Ca2LaRh (Cmcm); PET-OMAD-S (machine-learned potential); G$_{Hill}$: 17.06 GPa; VRH Young's modulus: 42.93 GPa; ν$_{H}$: 0.258; v$_{L}$ (polycrystal): 3.450 km s⁻¹; speed of sound (shear waves, polycrystal): 1.969 km s⁻¹; θ$_{D}$^el: 208.8 K
monoclinic B2 La4 N3 O2 (Cm); SevenNet-l3i5 (machine-learned potential); G$_{Hill}$: 49.03 GPa; VRH Young's modulus: 131.2 GPa; highest zone-center phonon frequency of the computed cell: 998.3 cm-1; ΔH$_{mix}$ relative to La$_{4}$B$_{2}$N$_{5}$ (C2/m) and La$_{4}$B$_{2}$O$_{5}$ (C2/m): -24.65 meV/atom; ν$_{H}$: 0.338; v$_{L}$ (polycrystal): 5.489 km s⁻¹